Calculated properties

According to r²SCAN molecular dynamics, the recoil ejection of Cl from the surface of a-HfO2 carrying 6.7 OH nm⁻², 5.0 nm⁻² of which were then replaced by Cl (Cl sitting 2.01 Å below the top atom, 3-fold coordinated to substrate Hf, one run after a 7.69 eV kick straight out along the normal, lateral cell area 1.19 nm², 0 K) (remark: the fragment may still share charge with the slab where its flight was stopped; a learned potential made the glass) has a local magnetic moment in the atomic spheres of the Cl at 8.38 fs of 0.00 Bohr magnetons, a local magnetic moment in the atomic spheres of the Cl at 17.32 fs of 0.00 Bohr magnetons, a local magnetic moment in the atomic spheres of the Cl at 26.32 fs of 0.00 Bohr magnetons, a local magnetic moment in the atomic spheres of the Cl at 36.82 fs of 0.00 Bohr magnetons, a local magnetic moment in the atomic spheres of the Cl at 48.82 fs of 0.00 Bohr magnetons and a local magnetic moment in the atomic spheres of the Cl at 62.32 fs of 0.00 Bohr magnetons.